DFT results

At the r²SCAN+rVV10 level, In-doped polar orthorhombic ZrO2 (Pca2₁) with In on 6.25% of cation sites and charge-compensating vacancies on 1.56% of O sites ((111)-oriented film at 0% biaxial strain, single Zr30In2O63 special quasirandom structure) shows a mean Bader charge of In of 2.00 e, a mean Bader charge of Zr of 2.69 e and a mean Bader charge of O of -1.34 e.